DFT results

[LAK] Ba2TiZrO6 [P4/mmm], +2% uniaxial strain along [100], other dimensions held: CBM effective mass = 0.71 m0